Calculated properties

| Crystal | Symmetry | System | Theory | Remark | Result |
|---|---|---|---|---|---|
| (100) HfTi2C surface | Cmmm | film 9.2 angstroms in thickness | mBEEF | - | density of states within about 0.2 eV of the Fermi level 0.981 states/eV per atom |
| BaCuP2O7 | P-1 | neutral O vacancy (V_{O}) (site 6 of 7), cell size N_atoms = 44 | AM05 | doubtful: the moment doesn't fit the electron count, so bands are partly filled on this k-mesh | net spin moment of the cell 0.602 μB; largest spin moment on one atom 0.556 μB |
| SrPuO4 | R-3m | neutral Pu-on-Sr antisite (Pu_{Sr}), cell size N_atoms = 24 | DFT-HSE06 | - | net spin moment of the cell 14 μB; largest spin moment on one atom 3.039 μB |
| BaCaZn | I4mm | - | optB86b-vdW | doubtful: it includes the strain energy of another functional's geometry | formation energy -0.2 eV/atom |
| (101) CsCo2P2 surface | I4/mmm | film 14.1 angstroms in thickness | DFT-PBEsol | - | calculated band gap 0.0 eV |
| ZrSi2C3 | Cm | - | MACE-MPA-0 (machine-learned potential) | - | shear modulus (Hill average) 65.63 GPa; Young's modulus (Hill average) 175.8 GPa; Poisson's ratio (Hill average) 0.339; longitudinal speed of sound in a polycrystal 7.995 km/s; transverse speed of sound in a polycrystal 3.943 km/s; elastic Debye temperature 575.2 K |
| (100) Pd5Cu2Sb surface | I4/mmm | film 4.0 angstroms in thickness | DFT-r2SCAN | - | surface energy 1.5 J/m2 |
| Ag2InSnTe4 | I-42m | Na-on-Ag substitution (Na_{Ag}), 1 of 8 replaced | DFT-r2SCAN | - | density of states within about 0.4 eV of the Fermi level 0.267 states/eV per atom |
| (101) CaBi2F8 surface | I4/mmm | film 10.0 angstroms in thickness | PBEsol+D3(BJ) | - | ionization potential 7.7 eV |
| Mn2Pt9Pd | P4/mmm | neutral Pt vacancy (V_{Pt}) (site 1 of 4), cell size N_atoms = 48 | BEEF-vdW | - | density of states within about 0.4 eV of the Fermi level 1.049 states/eV per atom; spin polarisation near the Fermi level 12.25 %; largest spin moment on one atom 3.853 μB |
| Ir6Zn3Al2Ga | Cmmm | - | DFT-r2SCAN | - | mean distance from Ga to its 8 nearest neighbours 2.583 Å |
| Sr2AuGe3 | Fmmm | neutral Sr vacancy (V_{Sr}) (next to 4 Au and 8 Ge), cell size N_atoms = 24 | DFT-r2SCAN | - | mean outward shift of the defect site's first shell of neighbours 0.001 Å; largest shift of a host atom 0.073 Å |